First-principles data

Formula; System; Functional; Remark; ¹⁷O quadrupolar coupling constant C_Q [MHz]
a-InGaZnO4 model prepared by cooling at 3 K/ps; "O atom (bonded to 1 In, 1 Ga and 1 Zn; 3.63 Å from the defect) at interstitial H (charge -1; as a hydroxyl; nearest metals Ga at 2.5 Å, Zn at 2.5 Å, In at 2.6 Å, In at 2.6 Å and Zn at 3.3 Å)"; HSE06 on r2SCAN geometries; "such values missed their lab check; a learned potential made the glass; it may ionize in a larger cell; metals trap two of the electrons, and in HSE06 such forms are almost never as stable as charge +1"; 5.20